DFT results

Within HISS, a-In-Sn-Zn-O (In:Sn:Zn = 3:1:2) containing an H_i defect (remark: a learned potential made the glass; not checked against measurements; some of its traps are shallow in r2SCAN, and may ionise in a larger cell) is found to have a spread (σ) between samples of the ε(+1/-1) level, each charge at its own most stable site of 0.16 eV.